Simulation summary

| Formula | Space group | System | Functional | Result |
|---|---|---|---|---|
| Zr2VMnGe2 | P-4m2 | - | PET-OMat-S (machine-learned potential) | mean atomic volume 16.6 Å^3/atom |
| RuCoCu2Al6 | P3m1 | neutral Cu-site vacancy (next to 8 Al and 3 Co), 30-atom supercell | HSE06 | mean density of states in a window of roughly ±0.4 eV centred on E_F 0.274 states/eV per atom |